Task: estimate the DFT (PBEsol) result for Sb substituting for Si (Sb_Si) (next to 4 Ni) in CoNi3Si8 [Pmmm] (on 1 of 16 sublattice sites).
Answer: DOS near E_F (about ±0.4 eV) 0.257 states/eV per atom

Task: estimate the DFT (PBE) result for a neutral missing Ba atom (v_Ba) (site 2 of 2) in Ba3CaRu2O9 [P-3m1] (30 atoms per supercell) (remark: doubtful).
Answer: DOS near E_F (about ±0.4 eV) 0.523 states/eV per atom